DFT results

Within r2SCAN+rVV10, the (221) Be3Cd2Se5 surface (C2) is found to have an E_surf of 0.57 J/m2. the (211) Ga3Hf4 surface (I-43d) was studied in DFT-r2SCAN, where its E_surf equals 1.99 J/m2. Within DFT-r2SCAN, the (001) AsBa2La3S2Se2 surface (I4/mmm) is found to have an E_surf of 0.34 J/m2. the (100) AuCu3I4 surface (P-43m) was studied in r2SCAN+rVV10 (remark: perhaps lowered by a distortion), where its E_surf equals 0.19 J/m2. Within DFT-r2SCAN, the (21-31) Pr5Si4 surface (P6/mmm) is found to have an E_surf of 1.04 J/m2. Within DFT-r2SCAN, the (201) surface of Ag3SBr (Cmcm) (remark: perhaps lowered by a distortion) is found to have an E_surf of 0.19 J/m2. Within DFT-r2SCAN, the (11-20) N7Ta6W surface (P-6) is found to have an E_surf of 2.86 J/m2. The (100) surface of Zr3Ti2Si3 (Pnma) was studied in DFT-r2SCAN, where its E_surf equals 1.98 J/m2. the (100) Mg4Pd5Ti surface (Cmmm) was studied in DFT-r2SCAN, where its E_surf equals 1.27 J/m2. Within r2SCAN+rVV10, the (001) AlLiSe2SiTe2 surface (C2) is found to have an E_surf of 0.54 J/m2. Within DFT-r2SCAN, the (10-10) HLi17N6 surface (P31m) is found to have an E_surf of 0.81 J/m2. the (111) F2Lu6Mg3N2O2Se6 surface (P-1) was studied in r2SCAN+rVV10, where its E_surf equals 0.78 J/m2.